Calculations on MnP (Cmcm) with RPA@r2SCAN yield a formation enthalpy of -0.2 eV atom⁻¹. As measured, MnP (phase not stated) has a formation enthalpy of -96.3 kJ/mol, or -0.499 eV/atom (298 K, relative to white phosphorus). Calculations on ScGeO (P4/nmm) with r2SCAN+rVV10 yield a formation enthalpy of -2.1 eV atom⁻¹. Calculations on WRh (P4/mmm) with GGA-PBEsol yield a formation enthalpy of -0.2 eV atom⁻¹. Calculations on LuBrI<sub>2</sub> (P2<sub>1</sub>/m) with rVV10 yield a formation enthalpy of -1.8 eV atom⁻¹. Calculations on CsLaSeTe (R3m) with DFT-LDA yield a formation enthalpy of -1.6 eV atom⁻¹. Calculations on HfSn<sub>3</sub>SSe<sub>7</sub> (P3m1) with SCAN (remark: doubtful: it includes the strain energy of another functional's geometry) yield a formation enthalpy of -0.6 eV atom⁻¹. Calculations on ilmenite cadmium metastannate (R-3) with DFT-LDA yield a formation enthalpy of -1.8 eV atom⁻¹. With GGA-PBEsol, we obtain for TiGaAs (P4/nmm) a formation enthalpy of -0.6 eV atom⁻¹. With RPA@r2SCAN, we obtain for Li<sub>4</sub>OCl<sub>2</sub> (I4/mmm) a formation enthalpy of -2.1 eV atom⁻¹. With r2SCAN meta-GGA, we obtain for Hf<sub>4</sub>PtRh (P4/mmm) a formation enthalpy of -0.7 eV atom⁻¹. Calculations on CuAuTe<sub>2</sub> (P3m1) with SevenNet-l3i5 (machine-learned potential) yield a formation enthalpy of 0.0 eV atom⁻¹. With r2SCAN meta-GGA, we obtain for Ga2AlB2As5 (R3m) a formation enthalpy of -0.2 eV atom⁻¹. With r2SCAN meta-GGA, we obtain for YAlO<sub>3</sub> (yttrium monoaluminate) (R-3c) a formation enthalpy of -3.6 eV atom⁻¹. Measurements on YAlO3 (perovskite, Pnma) find a formation enthalpy of -1813.4 kJ/mol (298 K). With HSE06 hybrid DFT, we obtain for Si<sub>3</sub>C<sub>2</sub>Ge (I-4m2) a formation enthalpy of 0.2 eV atom⁻¹. Calculations on MoCr<sub>8</sub> (I4/mmm) with r2SCAN meta-GGA yield a formation enthalpy of 0.3 eV atom⁻¹. With PET-OMat-S (machine-learned potential), we obtain for Hf<sub>5</sub>FeS<sub>6</sub> (P-31m) (remark: not the ground state) a formation enthalpy of -1.2 eV atom⁻¹.